Calculated properties

Task: estimate the MACE-MPA-0 (machine-learned potential) result for ruthenium(III) oxide [C2/c].
Answer: B0 252 GPa

Task: estimate the PET-OMat-S (machine-learned potential) result for NbW3C4 [Imm2].
Answer: wavenumber of the lowest-lying optical phonon at the Brillouin zone centre (negative if imaginary) 165.0 cm⁻¹

Q: What does rev-vdW-DF2 give for a two-dimensional structure of 1T-hafnium disulfide [P-3m1] (1 layer thick)?
A: The electron affinity is 5.35 eV.

Task: estimate the MACE-MPA-0 (machine-learned potential) result for the (110) surface of Pb2SeTe [Pmc21] (9.5 Å film).
Answer: γ_surf 0.16 J m-2

Q: What does DFT (LDA) give for the neutral Cd vacancy (site 1 of 3) in Cd3Zn3S5Se [P3m1] (relative to the pure elements, supercell of 36 atoms) (remark: doubtful: it includes the strain energy of another functional's geometry)?
A: The formation energy E_f is 3.99 eV.

Q: What does DFT-PBEsol give for Y2O2Se [I4/mmm]?
A: The volume per atom is 17.2 Å3/atom.

Q: What does PET-OMat-S (machine-learned potential) give for Pt substituting for Ir in hcp Ir [P63/mmc] (1 in 36)?
A: The energy of substitution is 0.29 eV.

Q: What does DFT-PBE give for Ge incorporated on the Si sublattice (site 1 of 4) in NbZrTi2Si4 [Pm] (with 6.25% germanium)?
A: The D(E) averaged from about 0.4 eV below to about 0.4 eV above EF is 0.452 states/eV per atom.